Simulation summary

## 4H-SiC, Au interstitial, 4H polytype, charge +1
r2SCAN results
remark: rough, as a distortion around the defect is nearly unstable; its structure depends on the supercell's size
minimum principal value of the onsite force-constant tensor Φii of the gold atom: 4.3 eV/Å²
middle eigenvalue of the on-site force-constant matrix of Au: 16.5 eV/Å²
on-site force constant of Au along the stiffest direction: 50.7 eV/Å²